DFT results

Q: What does r²SCAN give for Er at the Ti position (ErTi) in cubic TiSrO3 (space group Pm-3m)?
A: The Bader charge of the Er atom in charge state +1 is 2.13 e and the Bader charge of the Er atom in charge state -1 is 2.11 e.